First-principles data

We ran HSE06 on interstitial Zn in In4AsP3 [P-43m] (an ordered alloy) and found that its nearest-neighbor Zn-P distance (charge state +2) is 2.50 angstrom.